DFT results

With r2SCAN+rVV10, we obtain for KCeInSe3 [P21/m] a V/N of 30.7 A^3/atom. With DFT (r2SCAN), we obtain for Sr3Mg2Zn7 [R-3m] a 450 nm reflectance of 63 %, a 550 nm reflectance of 72 %, a 633 nm reflectance of 75 % and a 650 nm reflectance of 76 %. Calculations on CuHPO4 (copper hydrogen phosphate) [R-3] with r2SCAN+U yield an occupation n_2p per O atom of 5.1 and an oxygen 2p band centre (filled states only, valence band top at zero) of -3.16 eV. With DFT (r2SCAN), we obtain for Mg2HfPt9 [P4/mmm] a bulk modulus K of 219 GPa. With r2SCAN+rVV10, we obtain for C16H20Br4CdN6O8 [P-1] a shear modulus μ of 9.5 GPa, a Young's modulus of 24.9 GPa, a lateral contraction ratio ν of 0.31, a mass density of 2.35 g cm⁻³, a bulk modulus (K) of 16.0 GPa and a universal anisotropy factor AU of 7.5. With DFT (r2SCAN), we obtain for Li2NpCl6 [P42/mnm] a valence-band separation Ev1 − Ev2 within the VBM spin channel of 0.00 eV. Calculations on CaNiCuP2 [I-4m2] with DFT (r2SCAN) yield an occupation n_3d per Ni atom of 9.0, a barycentre of the filled part of the Ni 3d band referenced to the Fermi energy of -2.11 eV, an occupation n_3d per Cu atom of 9.7, a barycentre of the filled part of the Cu 3d band referenced to the Fermi energy of -3.97 eV, an occupation n_3p per P atom of 4.1 and a barycentre of the filled part of the P 3p band referenced to the Fermi energy of -4.73 eV. With DFT (r2SCAN), we obtain for Ac3O4Br [Cmcm] an E(VB) − E(VB−1) of 0.00 eV. Calculations on Ti3Ru [Immm] with DFT (r2SCAN) yield an occupation n_3d per Ti atom of 2.9, a barycentre of the filled part of the Ti 3d band referenced to the Fermi energy of -1.60 eV, an occupation n_4d per Ru atom of 7.4 and a barycentre of the filled part of the Ru 4d band referenced to the Fermi energy of -2.86 eV. Calculations on C8H5NO5 [P21/c] with r2SCAN+rVV10 shifted to the HSE06 gap yield a 589 nm refractive index for polarization 32° off the c-axis of 1.56, a RI at 589 nm (along b) of 2.12 and an index of refraction at 22° to the a-axis for a wavelength of 589 nm of 2.31. Calculations on Ti2Fe2Ir2ZnAl [P-4m2] with DFT (r2SCAN) yield a plasma frequency ωp of 2.45 eV, an RMS Fermi velocity of 3.56 ×10⁵ m/s, a product of electrical resistivity ρ and carrier mean free path λ of 32.3 ×10⁻¹⁶ Ω m², a minimum plasma frequency of 1.34 eV, a maximum plasma frequency of 2.85 eV and a best-axis ρλ of 25.2 ×10⁻¹⁶ Ω m². Calculations on V2O(PO4) [I41/amd] with r2SCAN+U yield a relative change in magnetic moment per unit volumetric strain, (dM/M)/(dV/V) of 0.10 and a bulk modulus (K) of 173 GPa.